{"formula": "reactant complex of the gas-phase ligand exchange Rh(acac)(cod) + AlH(CH3)2 → RhH(cod) + Al(acac)(CH3)2", "case": "singlet; acac: acetylacetonate, cod: 1,5-cyclooctadiene", "xc": "ωB97X-D3(BJ)", "separation of the aluminum and oxygen atoms between which the reaction forms a bond [Å]": 1.96, "Mayer bond order of the Al–O bond formed in the reaction": 0.41}
{"formula": "product complex of the gas-phase ligand exchange Rh(hfac)(CO)2 + AlCl3 → RhCl(CO)2 + Al(hfac)Cl2", "case": "singlet; hfac: hexafluoroacetylacetonate", "xc": "ωB97X-D3(BJ)", "separation of the aluminum and oxygen atoms between which the reaction forms a bond [Å]": 1.85, "Mayer bond order of the Al–O bond formed in the reaction": 1.36}
{"formula": "the product complex of the gas-phase ligand exchange Al(CH3CH(CH3)O)(CH3)2 + Ga(CH3)3 → Al(CH3)3 + Ga(CH3CH(CH3)O)(CH3)2", "case": "singlet", "xc": "ωB97X-D3(BJ)", "Al–O separation for the bond that undergoes scission in the reaction [Å]": 1.82, "MBO(Al–O) for the bond broken during the reaction": 0.69, "Ga–C separation for the bond that undergoes scission in the reaction [Å]": 2.16, "MBO(Ga–C) for the bond broken during the reaction": 0.59, "separation of the aluminum and carbon atoms between which the reaction forms a bond [Å]": 2.16, "Mayer bond order of the Al–C bond formed in the reaction": 0.56}
{"formula": "reaction intermediate for cleavage of the Al–O bond in AlCl2(H2O)-OAl(OH)2(H2O) (Al2O3 cluster model) by H3PO4 in aqueous solution", "case": "3 further explicit waters, etchant at 1 mol/L, a path on which the metal first binds the new group; at this point: with the bond whole and a new group other than water on the metal", "xc": "B3LYP-D4/C-PCM", "aluminum–oxygen separation along the bond to the leaving group [Å]": 1.907}